Simulation summary

crystal, symmetry, case, method, remark, ⁴⁷Ti quadrupolar coupling constant [MHz], η
rutile TiO2, P42/mnm, "magnesium-vacancy pair (Mg_Ti–V_O), charge -1, spin 1/2, about C1 symmetry, nucleus: Ti with 6 O at 1.92 to 2.00 Å, 3.58 Å from the atom with the most spin, mean of 2 alike", hybrid DFT (HSE06), not checked against measurements, -14.8, 0.48